Calculated properties

[r²SCAN+SOC] RbGeVTe3 (P2_1/m): orbital moments (spins along [−0.04 0 1], V) = -0.004 μB
[r²SCAN+SOC] InRuO4 (P2_1/c): orbital moments (spins along b, Ru) = -0.015 μB, orbital moments (spins along [1 0 −0.79], Ru) = -0.012 μB
[r²SCAN+SOC] MnAuZn (I4mm): orbital moments (spins along c, Mn) = 0.003 μB, orbital moments (spins along b, Mn) = 0.009 μB
[r²SCAN+SOC] WFe14Al (P4/mmm): orbital moments (spins along c, W) = 0.031 μB, orbital moments (spins along a, W) = 0.041 μB